crystal & space group & theory & result \\
\hline
Mg2IrGe2 (magnesium iridium germanide) & C2/m, No. 12 & DFT (r2SCAN) & states at Fermi level with spin-orbit coupling 0.29 per eV per atom \\
intermetallic TiAuIn & P6_3/mmc, No. 194 & DFT (r2SCAN) & electrons per atom (filled shells, Ti 3d) 2.9; band centre from the Fermi level (filled shells, Ti 3d) -1.52 eV; electrons per atom (filled shells, Au 5d) 9.5; band centre from the Fermi level (filled shells, Au 5d) -5.43 eV; electrons per atom (filled shells, In 5s) 1.3; band centre from the Fermi level (filled shells, In 5s) -6.49 eV \\
Y5BiSb4 (yttrium bismuth antimonide) & R-3m, No. 166 & r2SCAN+rVV10 & band centre from the Fermi level (filled shells, Sb 5s) -9.17 eV; electrons per atom (filled shells, Sb 5p) 3.9; band centre from the Fermi level (filled shells, Sb 5p) -2.31 eV \\
Li16Ta2ON8 & R-3, No. 148 & DFT (r2SCAN) & elastic constant (C11) 177 GPa; elastic constant (C12) 36.4 GPa; elastic constant (C13) 55.4 GPa; elastic constant (C33) 141 GPa; elastic constant (C44) 86.7 GPa; elastic constant (C14) -0.1 GPa \\
intermetallic Au5In2Ga & P1, No. 1 & DFT (r2SCAN) & elastic constant (C45) -3.4 GPa; elastic constant (C46) 1.3 GPa; elastic constant (C56) 1.4 GPa \\
Y2PtGe2 (yttrium platinum germanide) & P4/mbm, No. 127 & DFT (r2SCAN) & reflectance (450 nm) 48 %; reflectance (550 nm) 48 %; reflectance (633 nm) 48 %; reflectance (650 nm) 48 % \\
NpO2(NO3)2·3H2O & P-1, No. 2 & r2SCAN+rVV10 & nearest neighbours (H–O) 0.97 Å; nearest neighbours (N–O) 1.21 Å; nearest neighbours (Np–O) 1.75 Å \\
BaYSe2 (barium yttrium selenide) & R3m, No. 160 & r2SCAN+rVV10 & nearest neighbours (Y–Se) 2.88 Å; nearest neighbours (Ba–Se) 3.21 Å \\
In7RhGeO8 & F-43m, No. 216 & r2SCAN shifted to the HSE06 gap & direct absorption at 589 nm 4.9 per μm; efficiency of an ideal solar cell 0.5 μm thick by direct absorption 26.1 % \\
K3LiPu2O9 (potassium lithium plutonium oxide) & P-3m1, No. 164 & r2SCAN+U & mean Bader charge (K) 0.86 e; mean Bader charge (Li) 0.93 e; mean Bader charge (Pu) 2.72 e; mean Bader charge (O) -0.99 e \\
intermetallic ZrCu & P2_1/m, No. 11 & DFT (r2SCAN) & nearest neighbours (Cu–Cu) 2.54 Å; nearest neighbours (Zr–Cu) 2.72 Å \\
intermetallic NiRhBi2 & P-3m1, No. 164 & DFT (r2SCAN) & field gradient Vzz (Bi) 16.7 ×10²¹ V/m²; field gradient's asymmetry (Bi) 0.00; quadrupole coupling size (Bi) 171 MHz; highest NQR line (Bi) 28.4 MHz \\
C4H4CdCl2N6 & C2/c, No. 15 & r2SCAN+rVV10 & computed least direct gap 4.44 eV \\
Y2Bi2O & C2/m & r2SCAN+rVV10 & shear modulus 30.4 GPa; Young's modulus 77.5 GPa; Poisson ratio 0.28; density 7.97 g/cm³; hydrostatic bulk modulus 55.0 GPa; universal anisotropy index 0.92 \\
intermetallic Sc2Zr2Ag & I4/mmm, No. 139 & DFT (r2SCAN) & quadrupole coupling size (Zr) 0.893 MHz; highest NQR line (Zr) 0.268 MHz; field gradient Vzz (Ag) -3.74 ×10²¹ V/m²; field gradient's asymmetry (Ag) 0.00 \\
KAgPaSe4 (potassium silver protactinium selenide) & P2_1/m, No. 11 & r2SCAN+rVV10 & nearest neighbours (Ag–Se) 2.49 Å; nearest neighbours (Pa–Se) 2.72 Å; nearest neighbours (K–Se) 3.24 Å \\
Sr2LaInSe4 (strontium lanthanum indium selenide) & P2/m, No. 10 & r2SCAN+rVV10 & mean electron effective mass 0.53 electron masses \\
Sr3CaN2Cl2 & Cm, No. 8 & DFT (r2SCAN) & electron mass (along b) 0.55 m_e; electron mass (at 6° from [10−1]) 0.56 m_e; electron mass (at 29° from the normal to the ab plane) 0.61 m_e \\
RbAgRuCl6 & C2 & r2SCAN+rVV10 & volume 27.4 Å³ per atom \\
SrCoAs2 (strontium cobalt arsenide) & P4/nmm, No. 129 & DFT (r2SCAN) & formation energy -0.68 eV per atom \\
LaCuMgSe3 (lanthanum copper magnesium selenide) & P2_1/m, No. 11 & DFT (r2SCAN) & computed least direct gap 1.03 eV \\
La4N2Se2S & C2/m & DFT (r2SCAN) & elastic constant (C44) 14.6 GPa; elastic constant (C55) 13.4 GPa; elastic constant (C66) 43.0 GPa; elastic constant (C15) -1.0 GPa; elastic constant (C25) -8.3 GPa; elastic constant (C35) 3.2 GPa \\
Ag3MnO4 (silver manganese oxide) & C2/c, No. 15 & r2SCAN+U & hole mass (at 10° from c) 0.98 m_e; hole mass (along b) 1.2 m_e; hole mass (at 10° from the normal to the bc plane) 5.6 m_e \\
1T-silicon ditelluride & - & hybrid DFT (HSE06) & computed band gap with spin-orbit coupling 0.00 eV \\